At the r2SCAN level, Cu impurity at the Σ5 (310)[001] symmetric tilt grain boundary in face-centered cubic Rh (solute on the Rh site 2.9 Å away from the interface plane, boundary area of 0.91 nm² per solute atom) (remark: this method missed its lab check) shows an energy of the segregated solute minus that of the solute on a substitutional site in bulk Rh of -0.11 eV.